First-principles data

PtAu3Zn8 (Fmmm) by r2SCAN meta-GGA => Fermi-level density of states g(EF) in the presence of SOC 0.33 per eV per atom
La2Pd4Ga3Sb (P-4m2) by r2SCAN meta-GGA => Fermi-level density of states g(EF) in the presence of SOC 0.59 per eV per atom
SrAu2ZnGe (Imm2) by r2SCAN meta-GGA => Fermi-level density of states g(EF) in the presence of SOC 0.37 per eV per atom
HgTl (Pm-3m) by r2SCAN meta-GGA => Fermi-level density of states g(EF) in the presence of SOC 0.59 per eV per atom